DFT (r2SCAN) predicts that the (01-12) surface of Ba3Lu4O9 (R32) (ending in BaO over O and, on the other side, ending in O over Ba) has a mean E_surf of 0.93 J/m^2, an empty surface state depth below EC of 0.46 eV and an azimuthally averaged mean surface stress (tensile > 0) of 0.6 N/m.
r²SCAN with HSE06 band edges gives a substitutional Cl impurity at the O site (Cl_O) in β-silver metavanadate (Cm) (2a site at (0.43, 0, 0.85)) (remark: further charges may be stable) an ε(+1/0) − Ev of 1.43 eV and an Ec − ε(+1/0) of 1.42 eV.
hybrid DFT (HSE06) gives vacancy-assisted diffusion of substitutional Ga on In sites in indium phosphide (q=-3) (remark: this method missed its lab check) an Em (3D) of 2.33 eV.
r²SCAN+rVV10 gives the (110) MgBeTe₂ surface (I-42d) (top layer Te, then MgBe, from the bulk band edges) an E_vac − E_VBM of 5.70 eV.
DD-RSH-CAM gives a substitutional I impurity at the Te site (I_Te) in CsAg₅Te₃ (P4₂/mnm) (4f site at (0.4, 0.4, 0)) an ε(+1/0) − Ev of 0.67 eV and an Ec − ε(+1/0) of 0.01 eV.
r²SCAN+rVV10 predicts that the (100) RbBaPS₄ surface (Pnma) (top layer RbS₂, then Ba) has a calculated surface band gap of 2.52 eV.
hybrid DFT (HSE06) predicts that C on O's site next to interstitial K in α-quartz SiO2 (P3221) (remark: the host may rearrange around K_i(-1)) has a binding energy of the complex (EF at the CBM, > 0 is attractive) of 1.01 eV.
DFT (r2SCAN) predicts that the (100) Ce₂Mo₂C₃ surface (C2/m) (top layer Ce, then Mo and, on the other side, top layer C, then Ce) has a mean E_surf of 2.09 J/m^2 and an azimuthally averaged mean surface stress (tensile > 0) of 0.3 N/m.
DFT (r2SCAN) predicts that the (100) surface of NbVO5 (Pnma) (ending in O over V, from the bulk band edges) has an electron affinity of 6.33 eV.
r²SCAN+rVV10 predicts that the (101) LiSrSb surface (Pnma) (top layer Li, then Sb, from the bulk band edges) has an electron affinity of 2.75 eV.
r²SCAN+rVV10 predicts that the (100) C₂H₈Cl₂CuN₄ surface (C2/c) (top layer H, then H, C, H, H and H, from the bulk band edges) has an E_vac − E_VBM of 5.37 eV.
hybrid DFT (HSE06) gives a Zr self-interstitial (Zrᵢ) in beta-zirconium nitride bromide an ε(+4/+3) − Ev of 0.79 eV and an Ec − ε(+4/+3) of 1.58 eV.